Simulation summary

## (0001) surface of wurtzite CoO bearing 5.7 bridging OH groups per square nanometre, representing cobalt native oxide, reaction O-H* + Ru(EtCp)2 → O-Ru(EtCp)* + EtCpH (Ru(EtCp)2 = bis(ethylcyclopentadienyl)ruthenium) at a full inhibitor layer of butanethiol (bound by BuSH + OH* → C4H9S* + H2O; 5.7 per nm²), less one molecule per cell,, surface cell area 1.40 nm², p = 10 Pa
transition-state theory on HSE06-D3(BJ)//r²SCAN+rVV10 results
remark: not checked against measurements; a structure isn't fully relaxed; from a constrained structure, not a true saddle; the final products' energy is unknown; with estimated vibrations
log10 of the site-normalised net rate (s⁻¹) at 150 °C, parallel reactions not considered: -76.4
log10 of the site-normalised net rate (s⁻¹) at 250 °C, parallel reactions not considered: -62.0
log10 of the site-normalised net rate (s⁻¹) at 350 °C, parallel reactions not considered: -52.2

## isolated system of one neutral nickel atom and one neutral strontium atom, most stable electronic state found, E = 0 for the dissociated atoms
scalar-relativistic Hartree-Fock results
remark: not checked against measurements
interatomic potential energy U(r) at r = 2 Å: 4.716 eV